Simulation summary

We ran DFT-r2SCAN on the rhombohedral MnBe2Si(11-20) surface [R3m, no. 160] and found that its surface energy γ is 1.38 J m⁻².

We ran DFT-r2SCAN on the triclinic Hf11N12(2-30) surface [P-1, no. 2] and found that its surface energy γ is 1.66 J m⁻².

We ran r2SCAN+rVV10 on the hexagonal InAlO3(10-11) surface [P6_3/mmc, no. 194] and found that its surface energy γ is 1.70 J m⁻².

When the (22-1) surface of Pt3Ge [C2/m] is calculated with DFT-r2SCAN (remark: perhaps lowered by a distortion), the surface energy γ is 1.52 J m⁻².

We ran DFT-r2SCAN on the tetragonal Pd2Bi(112) surface [I4/mmm, no. 139] and found that its surface energy γ is 0.91 J m⁻².

When the tetragonal BaTl8(111) surface [I4/mmm, no. 139] is calculated with r2SCAN+rVV10, the surface energy γ is 0.57 J m⁻².

When the tetragonal Ag16Mg8Ge7SiO32(123) surface [I-4, no. 82] is calculated with DFT-r2SCAN (remark: perhaps lowered by a distortion), the surface energy γ is 1.01 J m⁻².

We ran r2SCAN+U+rVV10 on the beta-copper tetraborate(310) surface and found that its surface energy γ is 1.00 J m⁻².

When the orthorhombic Ca3Cu3Ga8(012) surface [Immm, no. 71] is calculated with DFT-r2SCAN, the surface energy γ is 1.02 J m⁻².

We ran DFT-r2SCAN on the (321) surface of MnGa4 [Im-3m] and found that its surface energy γ is 1.15 J m⁻².

We ran r2SCAN+U+rVV10 on the (111) surface of LaNi2AsO6 [P1] and found that its surface energy γ is 1.22 J m⁻².

We ran DFT-r2SCAN on the tetragonal LaZn11(110) surface [I4_1/amd, no. 141] and found that its surface energy γ is 1.18 J m⁻².

We ran r2SCAN+rVV10 on the monoclinic NaGaP(11-1) surface [C2/m, no. 12] and found that its surface energy γ is 0.54 J m⁻².

We ran DFT-r2SCAN on the hexagonal CeIr3B2(10-11) surface [P6/mmm, no. 191] and found that its surface energy γ is 1.78 J m⁻².

When the tetragonal Hf3Pb(001) surface [I4/mmm, no. 139] is calculated with DFT-r2SCAN, the surface energy γ is 1.55 J m⁻².

When the tetragonal NdPt2AlSi(100) surface [P4/nmm, no. 129] is calculated with DFT-r2SCAN, the surface energy γ is 1.37 J m⁻².